r2SCAN predicts that Ba2HfSnO6 (P4/mmm) has a heat of formation of -3.1 eV atom⁻¹.
In experiments on K0.5Bi0.5TiO3 (alloy, P4mm), the optical gap is 3.01 eV (ceramic, direct, UV-visible). HSE06 predicts that KBiTi2O6 (Pmm2) has a calculated Eg of 4.3 eV.
HSE06 gives CaCdHf2O6 (Pmn21) a calculated Eg of 4.9 eV.
PBEsol+DMFT at 600 K, paramagnetic predicts that Cu2TcCl6 (R-3) (double counting: following, kelvin: 600) has a charge gap of the paramagnetic DMFT solution of 1.3 eV, a maximum persistent local magnetic moment along one axis in the paramagnetic state (DMFT) of 2.8 μ_B and a largest instantaneous local magnetic moment along one axis from DMFT of 3.00 μ_B.
r²SCAN+rVV10 gives MgGaSe2Br (P63mc) a cell volume per atom of 25 Å³ per atom.
PBE gives Re2TcC (P-6m2) a calculated Eg of 0.0 eV.
r2SCAN gives Cs2SrHgF6 (Fm-3m) a heat of formation of -2.9 eV atom⁻¹.
r2SCAN gives Sr2BiTaO6 (I4/m) a net magnetic moment μ of 0.0 μB per atom.
r2SCAN gives Ni3Be4 (P42/mnm) a net magnetic moment μ of 0.0 μB per atom.
r²SCAN+rVV10 predicts that AgPtTe4 (P-3m1) has a cell volume per atom of 25 Å³ per atom.
r2SCAN gives Cs3CuBr2F3 (P2/m) a maximum atomic magnetic moment μ_max of 0.69 μ_B, a saturation magnetization of 0.00 T and an energetic preference for ferromagnetism over the lowest-lying alternative ordering of -59 meV per magnetic atom.
r²SCAN+rVV10 fit to orders predicts that Mn2SnS4 (Cmmm) (transition: Néel) has a paramagnetic Curie temperature θp by total-energy mapping of magnetic orders of -481 K, a magnon band width W_mag (fit to spin configurations) of 41 meV and a magnon velocity from energy mapping of 17.8 km s⁻¹.
r²SCAN+rVV10 predicts that MgCu (Pm-3m) has a net magnetic moment μ of 0.0 μB per atom.
HSEsol gives NaIn3Te4 (I422) a net magnetic moment μ of 0.0 μB per atom.
r2SCAN predicts that Eu3BrCl5 (P3m1) has a maximum atomic magnetic moment μ_max of 6.91 μ_B, a saturation magnetization of 0.94 T and an energetic preference for ferromagnetism over the lowest-lying alternative ordering of 1 meV per magnetic atom.
r2SCAN gives Ho6Bi2ON (Fm-3m) a heat of formation of -1.2 eV atom⁻¹.
r²SCAN+U predicts that hexagonal SrNiO3 (P63/mmc) has a density of 5.44 g/cc and an energy above the convex hull of competing phases of -32 meV/atom.
r2SCAN predicts that BaZnSn (P-6m2) has a heat of formation of -0.6 eV atom⁻¹.
r2SCAN predicts that Li2PdO3 (C2/m) has a net magnetic moment μ of 0.0 μB per atom.
HSE06 predicts that CsCu2As (Fd-3m) has a calculated smallest direct gap of 2.26 eV.
PBE predicts that Rb2Mn5S6 (F222) has a calculated smallest direct gap of 0.93 eV.
Experiment gives HgWO4 (monoclinic, C2/c) a density of 9.212 g/cm³. r²SCANh predicts that mercury tungstate (HgWO4) (I41/a) has a calculated smallest direct gap of 3.41 eV, a density of 9.58 g/cc and an energy above the convex hull of competing phases of 53 meV/atom.
As measured, As2Se3 (amorphous) has a density of 4.6 g/cm³. rev-vdW-DF2 predicts that arsenic selenide (As2Se3) (C2) has a density of 4.98 g/cc and an energy above the convex hull of competing phases of 32 meV/atom.
r2SCAN gives Mg2Co3Ni (Cmcm) a cell volume per atom of 13 Å³ per atom.